Within WC, the (100) surface plane of GaB₄As₅ (space group Imm2, No. 44) (d_slab = 6.9 Å) is found to have an electron affinity of 4.59 eV.
The (001) surface plane of scheelite-type calcium molybdate (d_slab = 8.5 Å) was studied in DFT (PBEsol), where its electron affinity equals 4.06 eV.
The (100) surface of ZnP2 (space group Pna21) (13.8 Å film) was studied in HSE06 hybrid DFT, where its electron affinity equals 3.20 eV.
A sheet of CdGeBr4 (space group C2/m) (2 layers) was studied in HSE06 hybrid DFT, where its electron affinity equals 3.49 eV.